Computed values

rhombohedral TlSbO<sub>3</sub> [R-3, #148] | r²SCAN | calculated width of the largest electronic gap close to E<sub>F</sub>: 2.991 eV | calculated ε(lowest unoccupied) − ε(highest occupied): 2.991 eV
orthorhombic Na<sub>4</sub>Ag<sub>2</sub>SbBi [Amm2, #38], neutral V<sub>Ag</sub>, vs. pure elements, 32 atoms/cell | PET-OMat-S (machine-learned potential) | defect formation enthalpy ΔH<sub>f</sub>: 0.69 eV
orthorhombic Nb<sub>4</sub>Co<sub>3</sub>Ni<sub>5</sub> [Amm2, #38] | GGA-PBEsol | E<sub>form</sub>: -0.20 eV atom⁻¹
tetragonal Zn<sub>2</sub>GaPN<sub>4</sub> [I-4, #82] | GGA-PBEsol | E<sub>form</sub>: -0.54 eV atom⁻¹